DFT results

At the RPBE level, a thin (110)-oriented layer of FeAl (iron monoaluminide) (around 8 Å in thickness) shows an electronic density of states near the Fermi level (within about 0.2 eV) of 0.879 states/eV per atom, a near-E_F spin polarization of -56.20 % and a maximum spin magnetic moment on a single atom of 2.073 Bohr magnetons. At the PBE level, a neutral In vacancy (next to 1 As and 3 P) in In3Al2P4As in Cm, monoclinic (30-atom supercell, elemental reference states) (remark: doubtful: it includes the strain energy of another functional's geometry) shows a defect formation enthalpy ΔH_f of 2.89 eV. At the PBEsol level, a neutral Zr vacancy in HfZrCN in P4/mmm (32-atom cell, from the pure elements) shows a defect formation enthalpy ΔH_f of 6.63 eV. According to MACE-MPA-0+D3(BJ) (machine-learned potential), Cl substituting for O (site 1 of 8) in ZrTi3O8 in Cm (1 in 24) has a substitutional energy of 2.56 eV. According to PBEsol+D3, the (11-20) surface of Bi2TeSe in R-3m (4.7 Å film) has a theoretical minimum direct energy gap of 0.243 eV. According to PBEsol, the (11-20) surface of TaWC in P3m1 (4.6 Å film) has a surface energy of 3.72 J/m². According to PBEsol, PbGe2Si3C6 in P31m, trigonal has an ε_s of 12.3. At the PBE level, C at the N position (next to 2 Hf, 2 Ti and 2 Zr) in Hf2ZrTiN4 in I4/mmm, tetragonal (1 in every 16 substituted) shows an electronic density of states near the Fermi level (within about 0.4 eV) of 0.346 states/eV per atom. At the PBE+rVV10L level, a freestanding sheet of In5GaTeSe5 (remark: doubtful) shows a VBM depth below vacuum of 5.60 eV. At the PET-OMat-S+D3(BJ) (machine-learned potential) level, a freestanding sheet of ordered W0.5Mo0.5S2 in Cm, monoclinic (thickness 1 layer) shows a ΔH_f of -0.89 eV per atom. At the HSE06 level, a freestanding sheet of Sn3PbSe4 (remark: doubtful: it includes the strain energy of another functional's geometry) shows a mixing energy relative to isostructural SnSe and PbSe sheets of 2.283 meV atom⁻¹. In the lab, Cu (Fm-3m) shows a mean surface energy of 1.72 J/m² (polycrystal). According to LDA, the (111) facet of Cu (copper) in Fm-3m, cubic (12.6 Å thick film) (remark: doubtful: it includes the strain energy of another functional's geometry) has a surface energy of 1.76 J/m². In experiments on bulk AlP (zincblende, F-43m), the band gap is 2.45 eV (298 K, indirect). According to PBEsol, zinc-blende aluminium phosphide(110) (5.8 Å thick film) has a theoretical electronic band gap of 0.31 eV. At the optB88-vdW level, body-centered cubic niobium metal(111) (7.6 Å thick film) shows an electronic density of states near the Fermi level (within about 0.2 eV) of 1.095 states/eV per atom. At the MACE-MPA-0 (machine-learned potential) level, the (0001) surface of Mg3Au in P63/mmc (17.1 Å film) shows a surface energy of 0.78 J/m². According to BLYP, Zn3SeS2 in Imm2, orthorhombic has a ΔH_f of -0.87 eV per atom. According to PET-OMAD-S (machine-learned potential), Hf2ZrTi2N5 in C2/m, monoclinic has a Voigt–Reuss–Hill shear modulus of 147.2 GPa, an aggregate Young's modulus Y (VRH) of 370.4 GPa, a ν (Hill average) of 0.259, a polycrystalline longitudinal sound velocity of 6.884 km/s, a transverse sound velocity v_t of the polycrystalline aggregate of 3.929 km/s and a Debye temperature (elastic) of 590.0 K. At the r2SCAN level, Sb at the Sn position in rock-salt tin monophosphide in Fm-3m, cubic (1 in every 16 substituted) shows a lattice parameter a of 5.556 Å, a mean dopant–neighbour distance over the 6 closest atoms of 2.783 Å and a relative change in volume per atom of 0.281 %. According to PBE, ordered Ga0.5Al0.5P(11-20) in R3m, rhombohedral (7.8 Å thick film) has a VBM depth below vacuum of 5.58 eV. According to PBE, Ag at the Re position in TaRe in Cmmm, orthorhombic (1 in every 16 substituted) has a substitutional energy of 1.82 eV. At the PET-OMAD-S (machine-learned potential) level, CsRbAg4I6 in Amm2, orthorhombic shows a transverse sound velocity v_t of the polycrystalline aggregate of 0.989 km/s and a Debye temperature (elastic) of 97.64 K. According to PET-MAD-S 1.6 (machine-learned potential), ordered HgS0.5Se0.5(110) in Pmc2_1, orthorhombic (7.4 Å thick film) has a surface energy of 0.18 J/m². When bulk PtGe2 (Pnnm) is measured, the band gap is 0 eV (metallic, no gap). At the LDA level, the (001) facet of PtGe2 (platinum digermanide) in Pnnm, orthorhombic (7.3 Å thick film) shows a theoretical electronic band gap of 0.00 eV. At the LDA level, the (100) surface of Au3In in Pmmn (4.7 Å film) (remark: doubtful: it includes the strain energy of another functional's geometry) shows a surface energy of 0.98 J/m².